Task: estimate the HSE06 hybrid DFT result for the (112̄0) surface plane of CrTiSiN (space group R3m) (5.8 Å film).
Answer: work function 3.35 eV

Q: What does r2SCAN+D3(BJ) give for the (112̄0) surface plane of Mg₂Pd₃Sb (space group P3̄m1) (4.5 Å film) (remark: doubtful)?
A: The work function is 4.08 eV.

Q: What does HISS give for the (1 0 1) surface plane of Fe₅CoNi₄ (space group P4/m) (8.9 Å film)?
A: The work function is 3.66 eV.

Task: estimate the DFT-LDA result for the (0 1 0) surface plane of Ca₂Bi₃ (space group C2/m) (9.0 Å film).
Answer: work function 2.52 eV